Crystal, Space group, Case, Functional, Remark, Result
SrLaO4 (strontium lanthanum oxide), "Cm, #8", -, TPSS, "doubtful: the average over energy may be far from the value at the Fermi level itself, and can even change the other way", "near-Fermi-level density of states (DOS, window half-width ≈ 0.2 eV) 1.172 states/eV per atom"
Zr2C, R-3m, -, HSEsol, -, "near-Fermi-level density of states (DOS, window half-width ≈ 0.2 eV) 0.407 states/eV per atom; average Fermi velocity 5.122 10⁵ m/s"
intermetallic Ta5Ru, "Cmmm, #65", +1.5% axial strain in the [100] direction, DFT (PBEsol), -, "near-Fermi-level density of states (DOS, window half-width ≈ 0.2 eV) 0.761 states/eV per atom; E_strain 2.113 meV/atom; applied uniaxial stress (σ > 0 for tension) 2.980 GPa"
TaWSi2C4, "P3m1, #156", -, DFT (PBEsol), -, "near-Fermi-level density of states (DOS, window half-width ≈ 0.2 eV) 0.308 states/eV per atom; isotropic shear modulus μ (Hill approximation) 79.74 GPa; modulus of elasticity (Hill average) 214.1 GPa; stiffness matrix element C11 378.1 GPa; stiffness matrix element C12 124.5 GPa; stiffness matrix element C13 142.2 GPa"
intermetallic TaPd2, "Cmcm, #63", (001)-plane biaxial strain: +0.8%, hybrid DFT (HSE06), doubtful, "near-Fermi-level density of states (DOS, window half-width ≈ 0.2 eV) 0.321 states/eV per atom; E_strain 2.781 meV/atom; half-trace of the in-plane stress tensor (compression negative) 3.507 GPa"
intermetallic BaAuZn2, "R3m, #160", -, r2SCAN+SOC, -, "near-Fermi-level density of states (DOS, window half-width ≈ 0.2 eV) 0.497 states/eV per atom; average Fermi velocity 5.856 10⁵ m/s"
C15 TiCo2, -, -, AM05, -, "near-Fermi-level density of states (DOS, window half-width ≈ 0.2 eV) 1.368 states/eV per atom"
TiIr, Cmmm, -, hybrid DFT (HSE06), -, "near-Fermi-level density of states (DOS, window half-width ≈ 0.2 eV) 0.325 states/eV per atom; average Fermi velocity 3.930 10⁵ m/s"
intermetallic Zr2Cu2GaAl, "P-6m2, #187", -, DFT (r2SCAN), -, "near-Fermi-level density of states (DOS, window half-width ≈ 0.2 eV) 0.731 states/eV per atom; polarization-averaged intraband plasma energy 4.114 eV; in-plane Drude plasma frequency 3.982 eV; ω_p ∥ c 4.365 eV; mean ρ_0 × λ over crystal directions 12.25 10⁻¹⁶ Ω m²; ρλ perpendicular to the c-axis 13.49 10⁻¹⁶ Ω m²"
PdNiGe2 (palladium nickel germanide), "Pmc21, #26", -, DFT (PBEsol), -, "near-Fermi-level density of states (DOS, window half-width ≈ 0.2 eV) 0.303 states/eV per atom"
intermetallic BaPd2Cu3, "P6/mmm, #191", in the unit cell of BaNi2Cu3, r2SCAN+SOC, -, "near-Fermi-level density of states (DOS, window half-width ≈ 0.2 eV) 0.256 states/eV per atom"
intermetallic NbCu2, "Immm, #71", in the unit cell of NbPd2, DFT (PBEsol), -, "near-Fermi-level density of states (DOS, window half-width ≈ 0.2 eV) 0.743 states/eV per atom; average Fermi velocity 3.492 10⁵ m/s; polarization-averaged intraband plasma energy 4.757 eV; mean ρ_0 × λ over crystal directions 10.92 10⁻¹⁶ Ω m²"
intermetallic Fe5Ga, "Cmmm, #65", (001)-plane biaxial strain: -1.6%, MS-PBEl, -, "near-Fermi-level density of states (DOS, window half-width ≈ 0.2 eV) 0.612 states/eV per atom; spin polarization near E_F -20.43 %; maximum atom-resolved spin moment 2.552 μB"
intermetallic MnAu5, "P-62m, #189", "+6.75% shear, axes [0001] and [1-100]", PBEsol+SOC, -, "near-Fermi-level density of states (DOS, window half-width ≈ 0.2 eV) 0.436 states/eV per atom; maximum atom-resolved spin moment 4.001 μB; magnitude of the largest atomic orbital magnetic moment 0.011 μB"
Hf4N2AsSb, P-6m2, -, DFT (PBEsol), -, "near-Fermi-level density of states (DOS, window half-width ≈ 0.2 eV) 0.349 states/eV per atom; isotropic shear modulus μ (Hill approximation) 82.59 GPa; modulus of elasticity (Hill average) 214.9 GPa; stiffness matrix element C11 242.7 GPa; stiffness matrix element C12 137.1 GPa; stiffness matrix element C13 142.7 GPa"
SnPb3Ge4 (tin lead germanide), "P3m1, #156", -, DFT (LDA), -, "near-Fermi-level density of states (DOS, window half-width ≈ 0.2 eV) 0.262 states/eV per atom; isotropic shear modulus μ (Hill approximation) 23.09 GPa; modulus of elasticity (Hill average) 59.76 GPa; stiffness matrix element C11 80.34 GPa; stiffness matrix element C12 34.29 GPa; stiffness matrix element C13 28.36 GPa"
intermetallic Sr2Ag, "I4/mmm, #139", -, BLYP, doubtful, "near-Fermi-level density of states (DOS, window half-width ≈ 0.2 eV) 0.876 states/eV per atom"
Nb2BSb, "P63/mmc, #194", -, WC, -, "near-Fermi-level density of states (DOS, window half-width ≈ 0.2 eV) 0.358 states/eV per atom"
intermetallic CaCu2Ag2, "I4/mmm, #139", -, DFT (PBEsol), -, "near-Fermi-level density of states (DOS, window half-width ≈ 0.2 eV) 0.393 states/eV per atom; isotropic shear modulus μ (Hill approximation) 21.08 GPa; modulus of elasticity (Hill average) 58.21 GPa; stiffness matrix element C11 90.47 GPa; stiffness matrix element C12 69.12 GPa; stiffness matrix element C13 76.02 GPa"
In3BAsSb3, "R3m, #160", -, DFT (PBEsol), -, "near-Fermi-level density of states (DOS, window half-width ≈ 0.2 eV) 0.102 states/eV per atom"
PdNiGe, P4/nmm, -, MGGAC, -, "near-Fermi-level density of states (DOS, window half-width ≈ 0.2 eV) 0.162 states/eV per atom"
intermetallic Mg3IrAu2, "P4/mmm, #123", -, rMS-RPBEl, -, "near-Fermi-level density of states (DOS, window half-width ≈ 0.2 eV) 0.286 states/eV per atom"
intermetallic MgNiCuZn, "F-43m, #216", -, SCAN, -, "near-Fermi-level density of states (DOS, window half-width ≈ 0.2 eV) 0.408 states/eV per atom; average Fermi velocity 7.944 10⁵ m/s"
intermetallic Hf3FeRh2, "P4/mmm, #123", -, r2SCAN+SOC, -, "near-Fermi-level density of states (DOS, window half-width ≈ 0.2 eV) 0.669 states/eV per atom; maximum atom-resolved spin moment 1.664 μB; magnitude of the largest atomic orbital magnetic moment 0.037 μB"